Formula; Space group; Case; Method; Remark; Result
Be4GeS6; I-42d, no. 122; -; the study of doping limits (r2SCAN, against HSE06's band edges); -; "p-type doping limit above the valence-band top 0.78 eV; n-type doping limit below the conduction-band bottom 0.63 eV"
TlBi15O8F32(001) surface; P1, no. 1; -; r2SCAN+rVV10; -; surface energy 0.56 J/m2
CsGaSe2; C2/c; -; DD-RSH-CAM with spin-orbit coupling; -; computed band gap 4.55 eV
CsLuO2; R-3m; -; r2SCAN+rVV10; -; bulk modulus 97 GPa
GeMoO5; P4/n, no. 85; -; r2SCAN+U+rVV10; -; net moment 0.00 μB/atom
Cu2ZrSe3; C2/m, no. 12; -; DFT (r2SCAN); -; volume 21.2 Å³/atom
Hf4AsN4Te; P-3m1, no. 164; -; DFT (r2SCAN); -; net moment 0.00 μB/atom
CsAlO2; Fd-3m; -; r2SCAN+rVV10; -; bulk modulus 105 GPa
Ta3C2; R-3m, no. 166; -; DFT (r2SCAN); -; "density 14.81 g/cm³; energy above competing phases 3 meV/atom; cohesive energy 8.53 eV/atom; states at Fermi level 0.24 per eV per atom"
HfTiSe3S(10-2) surface; Pm, no. 6; -; DFT (r2SCAN); -; surface energy 0.27 J/m2
Mg2HfZrO6; R3; -; DFT (r2SCAN); -; bulk modulus 167 GPa
Nb3Ag; C2/m, no. 12; -; DFT (r2SCAN); -; volume 17.9 Å³/atom
Cs2Zr11Al3Bi2; I4/mmm, no. 139; -; DFT (r2SCAN); -; "density 5.51 g/cm³; energy above competing phases 71 meV/atom; cohesive energy 4.73 eV/atom; states at Fermi level 0.78 per eV per atom"
Bi2Sn5O13; P-1; (010) surface; r2SCAN+rVV10; -; surface energy 1.18 J/m2
Ti2Ru5OsAl4; P-3m1, no. 164; -; SCAN; -; volume 13.5 Å³/atom
BaMgPt(001) surface; P4/nmm, no. 129; -; RPBE; -; adsorption energy of H by RPBE -0.31 eV
KPtVO4; C2/m, no. 12; -; r2SCAN+rVV10; -; computed band gap 1.54 eV
Cs3LiCu2Te2S; Cmcm, no. 63; -; r2SCANh; -; net moment 0.00 μB/atom
CsKNa2Li12Si4O16; I4/m; (001) surface, another cut; DFT (r2SCAN); -; surface energy 2.75 J/m2
LiMg14Ni4TcO20; P21/m; -; r2SCAN+U; -; computed band gap 0.89 eV
Ba2CdMnO4(10-11) surface; P3_121, no. 152; -; r2SCAN+U; -; surface energy 0.75 J/m2
K15N16HO16F32; Cm, no. 8; -; r2SCANh; -; computed band gap 3.65 eV
Cu2As2TeSe; Pmn2_1, no. 31; -; DFT (r2SCAN); -; energy of formation -0.12 eV/atom
YZr2VO8; P2/c; -; DFT (r2SCAN); -; surface energy of the lowest termination of (001) 0.82 J/m²
Sr16Ti15PoO48; R-3, no. 148; -; DFT (r2SCAN); -; energy of formation -3.34 eV/atom
Ti3RuO8; Immm, no. 71; -; DFT (r2SCAN); -; net moment 0.00 μB/atom
Mg2Hg8SeS9; C2, no. 5; -; DD-RSH-CAM with spin-orbit coupling; -; computed band gap 1.85 eV
Hf2ZrGe2C2; P-3m1; -; DFT (r2SCAN); -; "shear modulus 92 GPa; Young's modulus 232 GPa"
B2SO6(60-1) surface; C2, no. 5; -; r2SCAN+rVV10; perhaps lowered by a distortion; surface energy 1.17 J/m2
γ-Ge3N4; Fd-3m; interstitial H; DFT (r2SCAN); in a cell of 28 atoms, may include the filling of a band; binding energy of one added H atom -2.33 eV
diyttrium triselenide; Pnma, no. 62; -; r2SCAN+rVV10; -; volume 24.3 Å³/atom
Y3As5O12; R3, no. 146; -; hybrid DFT (HSE06); -; energy of formation -2.21 eV/atom